crystal, space group, method, remark, formation energy [eV/atom]
ReFePtNi, Pmmm, PBE, not the ground state, 0.06
BiSb₂Te₃, P3m1, r²SCAN+rVV10, doubtful: it includes the strain energy of another functional's geometry, -0.15
NiBN₂, P6̄m2, r2SCAN, doubtful: it includes the strain energy of another functional's geometry, 0.29
ScNiP, Pnma, r2SCAN, doubtful: it includes the strain energy of another functional's geometry, -1.28